{"formula": "VTlCs2F6", "sg": "R-3m", "xc": "r²SCAN+U", "remark": "without LO-TO splitting", "highest phonon wavenumber at q = 0 (without LO–TO splitting) [cm^-1]": 523}